Calculated properties

an O vacancy with 2 N in place of 2 O beside it near the interface of amorphous La2O3 on amorphous SiO2, 1.8 Å into the amorphous La2O3 from interface 1; r2SCAN (remark: one site in one model; one charge is only metastable; the glass itself may hold the carrier; a lower electronic state wasn't relaxed; the defect moves or rebonds away from this site; includes a wider rearrangement of the stack; the same calculation in HSE06 missed its lab check); E(0/-2) − EV, with EV of amorphous La₂O₃ 3.77 eV
an O vacancy near the interface of amorphous La2O3 on amorphous HfO2, 3.2 Å into the amorphous HfO2 from interface 2, at a site bonded to 3 Hf; HSE06 (remark: one site in one model; not converged with the cell's size; a lower structure may be missing; this method missed its lab check); E(+2/0) − EV, with EV of amorphous La₂O₃ 3.46 eV; trap depth below the conduction band of amorphous La₂O₃, +2/0 transition 1.26 eV; E(+2/0) − EV, with EV of amorphous HfO₂ 4.21 eV; trap depth below the conduction band of amorphous HfO₂, +2/0 transition 1.35 eV